formula; symmetry; case; functional; result
BaAg2Sn3; P6/mmm, No. 191; neutral silver-site vacancy, relative to the pure elements, supercell of 36 atoms; r2SCAN+SOC; formation energy -0.11 eV
Cs2TiBr5I; I4mm, No. 107; -; HSE06; formation energy -1.67 eV/atom